initially unpassivated gold (111) surface with fluorine adsorbed to an areal density of 10.3 atoms/nm², 0.87 nm² supercell by r2SCAN+rVV10 (remark: a rebuilt layer, which a real surface needn't reach; from a provisional projection) -> mean F-Au ICOHP (added F bonded to 2 Au) -1.56 eV, mean F-Au bond order ICOBI (added F bonded to 2 Au) 0.21